Simulation summary

1. monoclinic HfO$_2$ with a (031) twin boundary: r2SCAN (remark: not checked against measurements) work of decohesion to relaxed, pristine free surfaces 2.11 J/m², Griffith work of fracture of the perfect crystal on the boundary planes 3.76 J/m²
2. Σ59 (7-13)[11-2] symmetric tilt grain boundary in rock-salt TaC: r2SCAN (remark: not checked against measurements) work of decohesion to relaxed, pristine free surfaces 3.07 J/m², Griffith work of fracture of the perfect crystal on the boundary planes 5.42 J/m²
3. Σ25(430)[001] symmetric tilt GB in fcc Ag: r2SCAN (remark: not checked against measurements; may depend on the cell's size) work of decohesion to relaxed, pristine free surfaces 1.82 J/m²
4. the (10-14)[1-210] symmetric tilt grain boundary in hcp Hf: r2SCAN (remark: not checked against measurements; may depend on the cell's size) work of decohesion to relaxed, pristine free surfaces 3.27 J/m²
5. Σ3 (552)/(112) ATGB with a [1$\bar{1}$0] tilt axis in bcc-Fe: r2SCAN (remark: not checked against measurements; r2SCAN probably overstates its magnetism) work of decohesion to relaxed, pristine free surfaces 3.99 J/m²
6. (20$\bar{2}$3) twin boundary in MoP of WC structure type: r2SCAN (remark: not checked against measurements) work of decohesion to relaxed, pristine free surfaces 3.52 J/m², Griffith work of fracture of the perfect crystal on the boundary planes 4.76 J/m²
7. [1$\bar{1}$0] symmetric tilt grain boundary Σ67(337) in FCC Au: r2SCAN (remark: not checked against measurements; a lower structure may exist; may depend on the cell's size) work of decohesion to relaxed, pristine free surfaces 1.77 J/m²
8. Σ51 (772)[1-10] symmetric tilt grain boundary in bcc W: r2SCAN (remark: not checked against measurements) work of decohesion to relaxed, pristine free surfaces 4.86 J/m², Griffith work of fracture of the perfect crystal on the boundary planes 7.56 J/m²
9. symmetrical tilt grain boundary (50$\bar{5}$1)[1$\bar{2}$10] in hcp ruthenium: r2SCAN (remark: not checked against measurements) work of decohesion to relaxed, pristine free surfaces 5.06 J/m², Griffith work of fracture of the perfect crystal on the boundary planes 6.75 J/m²
10. Σ3 [1$\bar{1}$0] asymmetric tilt grain boundary joining the (77$\bar{5}$) and ($\bar{1}$ $\bar{1}$ 11) planes in rocksalt TiN: r2SCAN (remark: not checked against measurements) work of decohesion to relaxed, pristine free surfaces 2.66 J/m², Griffith work of fracture of the perfect crystal on the boundary planes 5.13 J/m²
11. Σ7 (111) twist grain boundary in fcc Al: r2SCAN (remark: not checked against measurements) work of decohesion to relaxed, pristine free surfaces 1.59 J/m², Griffith work of fracture of the perfect crystal on the boundary planes 1.91 J/m²
12. symmetrical tilt grain boundary (22$\bar{4}$1)[1$\bar{1}$00] in hcp zirconium: r2SCAN (remark: not checked against measurements; r2SCAN puts another bulk phase lower; may depend on the cell's size; the boundary is a wide layer) work of decohesion to relaxed, pristine free surfaces 3.04 J/m²
13. Σ3(110)/(114)[1$\bar{1}$0] asymmetric tilt GB in diamond cubic Ge: r2SCAN (remark: not checked against measurements; may depend on the cell's size) work of decohesion to relaxed, pristine free surfaces 2.15 J/m²
14. ($\bar{4}$01) twin grain boundary of β-Ga$_2$O$_3$: r2SCAN (remark: not checked against measurements) work of decohesion to relaxed, pristine free surfaces 1.97 J/m², Griffith work of fracture of the perfect crystal on the boundary planes 2.95 J/m²
15. Σ73 (1 1 12)[1-10] symmetric tilt grain boundary in bcc Ta: r2SCAN (remark: not checked against measurements) work of decohesion to relaxed, pristine free surfaces 4.63 J/m², Griffith work of fracture of the perfect crystal on the boundary planes 5.59 J/m²
16. Σ7 (321)[-111] symmetric tilt grain boundary in diamond-cubic C: r2SCAN (remark: not checked against measurements) work of decohesion to relaxed, pristine free surfaces 7.74 J/m², Griffith work of fracture of the perfect crystal on the boundary planes 11.90 J/m²
17. (31$\bar{4}$1) twin boundary in TiB$_2$ of AlB$_2$ structure type: r2SCAN (remark: not checked against measurements) work of decohesion to relaxed, pristine free surfaces 4.80 J/m², Griffith work of fracture of the perfect crystal on the boundary planes 8.41 J/m²
18. symmetrical tilt grain boundary (22$\bar{4}$1)[1$\bar{1}$00] in hcp titanium: r2SCAN (remark: not checked against measurements; r2SCAN puts another bulk phase lower; may depend on the cell's size) work of decohesion to relaxed, pristine free surfaces 3.44 J/m²
19. the Σ89 (850)[001] symmetric tilt grain boundary in fcc Ir: r2SCAN (remark: not checked against measurements) work of decohesion to relaxed, pristine free surfaces 4.58 J/m², Griffith work of fracture of the perfect crystal on the boundary planes 6.60 J/m²
20. Σ3 [1$\bar{1}$0] asymmetric tilt grain boundary joining the (22$\bar{1}$) and (001) planes in rocksalt MgO: r2SCAN (remark: not checked against measurements) work of decohesion to relaxed, pristine free surfaces 1.98 J/m², Griffith work of fracture of the perfect crystal on the boundary planes 4.43 J/m²
21. (111)/[1$\bar{1}$0] symmetric tilt GB of β-Sn: r2SCAN (remark: not checked against measurements; r2SCAN puts another bulk phase lower) work of decohesion to relaxed, pristine free surfaces 0.79 J/m²
22. symmetrical tilt grain boundary (11$\bar{2}$6)[1$\bar{1}$00] in hcp rhenium: r2SCAN (remark: not checked against measurements) work of decohesion to relaxed, pristine free surfaces 5.61 J/m², Griffith work of fracture of the perfect crystal on the boundary planes 7.19 J/m²
23. Σ9 (111)/(-1-15)[1-10] asymmetric tilt grain boundary in rock-salt ZrN: r2SCAN (remark: not checked against measurements) work of decohesion to relaxed, pristine free surfaces 2.67 J/m², Griffith work of fracture of the perfect crystal on the boundary planes 4.85 J/m²
24. the (212) twin boundary in rutile TiO2: r2SCAN (remark: not checked against measurements; may depend on the cell's size) work of decohesion to relaxed, pristine free surfaces 2.13 J/m²